According to r²SCAN, a Ga atom (bonded to 4 O at 1.81 to 1.90 Å) in Ga₂O₃ in the amorphous phase (defect-free, quenched sample 7) (remark: such values missed their lab check; a learned potential made the glass) has a C_Q (e²qQ/h) of ⁷¹Ga of 15.5 MHz and an asymmetry parameter η of the electric field gradient tensor of 0.46.
At the HSE06 on r²SCAN geometries level, a Ga atom (bonded to 5 O; to 4 O without the defect; 2.71 Å from the defect) at interstitial H (charge -1; as a hydroxyl; nearest metals Ga at 2.3 Å, Ga at 2.6 Å, Ga at 2.7 Å, Zn at 3.0 Å and Ga at 3.2 Å) in amorphous Ga-Zn oxide (Ga:Zn = 5:1) (remark: such values missed their lab check; a learned potential made the glass; metals trap two of the electrons; includes a lasting rearrangement of the glass) shows a C_Q (e²qQ/h) of ⁷¹Ga of 12.1 MHz.
At the r²SCAN level, a Ga atom (bonded to 5 O; 3.12 Å from the defect) at interstitial H (charge -1; as H on metal; nearest metals Ga at 1.6 Å, Ga at 1.7 Å, Ga at 2.7 Å, Ga at 3.1 Å and Ga at 3.1 Å) in amorphous In-Ga oxide (In:Ga = 1:5) (remark: such values missed their lab check; a learned potential made the glass; usually not the lowest form at this charge) shows a C_Q (e²qQ/h) of ⁷¹Ga of -14.4 MHz and an asymmetry parameter η of the electric field gradient tensor of 0.61.
At the LAK on r²SCAN geometries level, a Ga atom (bonded to 6 O; to 5 O without the defect; 3.85 Å from the defect) at interstitial H (charge -1; as H on metal; nearest metals Ga at 1.6 Å, Zn at 2.1 Å, In at 2.8 Å, Zn at 3.0 Å and Zn at 3.2 Å) in amorphous InGaZnO_x (In/Ga/Zn molar ratio 1/2/1) (remark: such values missed their lab check; a learned potential made the glass; usually not the lowest form at this charge) shows a C_Q (e²qQ/h) of ⁷¹Ga of -12.1 MHz.
According to HSE06 on r²SCAN geometries, a Ga atom (neighbours O at 1.88, 1.93, 1.96 and 2.00 Å; H at 1.72 and 1.91 Å; nearest metal Zn at 2.97 Å; 1.7 Å from the defect) at an O vacancy holding two H (charge 0; as two H on metals; the missing O was bonded to 2 Ga and 1 Zn; nearest metals Ga at 1.7 Å, Zn at 1.8 Å, Ga at 2.1 Å, Ga at 3.0 Å and Ga at 3.3 Å) in non-crystalline Ga-Zn oxide of metal composition Ga:Zn = 2:1 (remark: such values missed their lab check; a learned potential made the glass) has a C_Q (e²qQ/h) of ⁷¹Ga of -7.5 MHz and an asymmetry parameter η of the electric field gradient tensor of 0.48.
According to LAK on r²SCAN geometries, a Ga atom (bonded to 4 O; 3.65 Å from the defect) at an O vacancy (charge +2; the missing O was bonded to 2 Ga and 1 Zn; nearest metals Zn at 2.2 Å, In at 2.5 Å, Ga at 2.7 Å, Ga at 3.0 Å and Zn at 3.2 Å) in amorphous InGaZnO_x (In/Ga/Zn molar ratio 2/3/1) (remark: such values missed their lab check; a learned potential made the glass) has a C_Q (e²qQ/h) of ⁷¹Ga of 5.4 MHz.
According to LAK on r²SCAN geometries, a Ga atom (bonded to 4 O; 3.29 Å from the defect) at an O vacancy holding two H (charge 0; as two H on metals; the missing O was bonded to 2 Ga and 1 Zn; nearest metals Ga at 1.7 Å, Ga at 2.9 Å, Ga at 3.1 Å, Zn at 3.6 Å and Ga at 3.7 Å) in non-crystalline Ga-Zn oxide of metal composition Ga:Zn = 1:1 (remark: such values missed their lab check; a learned potential made the glass; includes a lasting rearrangement of the glass) has a C_Q (e²qQ/h) of ⁷¹Ga of 13.2 MHz.
According to HSE06 on r²SCAN geometries, a Ga atom (bonded to 4 O; 3.92 Å from the defect) at an O vacancy (charge 0; the missing O was bonded to 2 In and 2 Ga; nearest metals In at 1.8 Å, Ga at 2.1 Å, Ga at 2.1 Å, In at 2.6 Å and Ga at 3.3 Å) in amorphous In-Ga oxide (In:Ga = 1:2) (remark: such values missed their lab check; a learned potential made the glass; the sign means little, as η is near 1) has a C_Q (e²qQ/h) of ⁷¹Ga of 14.9 MHz.
According to LAK on r²SCAN geometries, a Ga atom (bonded to 4 O; 3.34 Å from the defect) at an O vacancy with one H 6.8 Å away (charge +1; as H on metal; the missing O was bonded to 2 In, 1 Ga and 1 Zn; the metals nearest to the vacant site are Zn at 1.9 Å, In at 1.9 Å, Ga at 2.3 Å, In at 2.5 Å and In at 3.4 Å) in amorphous InGaZnO_x (In/Ga/Zn molar ratio 3/2/1) (remark: such values missed their lab check; a learned potential made the glass; includes a lasting rearrangement of the glass) has a C_Q (e²qQ/h) of ⁷¹Ga of 18.8 MHz.
At the HSE06 on r²SCAN geometries level, a Ga atom (bonded to 5 O at 1.89 to 2.08 Å) in amorphous InGaZnO_x (In/Ga/Zn molar ratio 1/4/1) (defect-free, quenched sample 6) (remark: such values missed their lab check; a learned potential made the glass; the sign means little, as η is near 1) shows a C_Q (e²qQ/h) of ⁷¹Ga of 10.7 MHz.